Computed values

Si on Hf's site near the interface of monoclinic HfO2(001) on amorphous SiO2, 3.9 Å into the monoclinic HfO2 from interface 1, at a site bonded to 7 O, Fermi level at the VBM of monoclinic HfO2, against Si and hcp Hf | HSE (remark: one site in one model; includes a wider rearrangement of the stack; a hybrid's energy for a metal is a doubtful reference; not checked against measurements) | formation energy for a defect charge of +2: 0.93 eV | formation energy for a defect charge of +1: 2.67 eV